Simulation summary

[HSE06] Pd₂SeS₃ (space group P2₁, monoclinic), Bi_Se defect, 1 in 4 (remark: doubtful: it includes the strain energy of another functional's geometry): substitution energy = 1.37 eV
[GW (G0W0 from r2SCAN)] ZrO2 (space group P42/nmc), Mo substituting for Zr, 1 in 8: calculated widest gap near the Fermi level = 3.220 eV, calculated gap between filled and empty levels = 3.220 eV [expt.: undoped ZrO2 (tetragonal, P42/nmc): band gap 5.8 eV]
[PBEsol] Sr₂IrCoSi₂ (space group P4̄m2, tetragonal), neutral Arᵢ defect, 24-atom cell, from the pure elements: formation energy = 2.01 eV
[PET-OMat-S (machine-learned potential)] Pt₃NiAl₅ (space group P3m1, trigonal), Pb_Al defect (site 4 of 5), 1 in 20: substitution energy = 1.82 eV
[r2SCAN+rVV10] Ba2NiN2 (space group I4/mmm), (001) surface, 12.6 Å film: electron affinity = 1.03 eV
[PET-OMat-S (machine-learned potential)] MoWNi4Si6 (space group Pm): shear modulus (Hill average) = 93.26 GPa, Young's modulus (Hill average) = 238.6 GPa, highest zone-centre vibration of the computed cell = 438.6 cm⁻¹, energy of mixing from MoNi2Si3 and WNi2Si3 in the Pmc21 structure = -0.359 meV/atom, Poisson's ratio (Hill average) = 0.279, longitudinal speed of sound in a polycrystal = 6.476 km/s
[HSE06] Pd3Te2 (space group Cmcm): density of states within about 0.4 eV of the Fermi level = 0.424 states/eV per atom
[PBEsol] In₃Ga₃P₂As₄ (space group P3m1, trigonal), Hg_In defect (next to 4 P), 1 in 9: substitution energy = 1.12 eV
[OFR2] CaZnGa₃ (space group I4mm, tetragonal): density of states within about 0.2 eV of the Fermi level = 0.212 states/eV per atom
[r2SCAN+rVV10] SrLa₂SnO₆ (space group P2₁/c, monoclinic), Nb_Sn defect, 1 in 4 (remark: doubtful: it includes the strain energy of another functional's geometry): substitution energy = -2.80 eV
[PET-OMAD-S (machine-learned potential)] 15R-ZnS, Ag_Zn defect (site 4 of 5), 1 in 15: substitution energy = 2.16 eV
[N12] CoCrP₂ (space group P2₁/m, monoclinic), (001) face, 11.6 Å film (remark: doubtful: it includes the strain energy of another functional's geometry): surface energy = 2.25 J/m²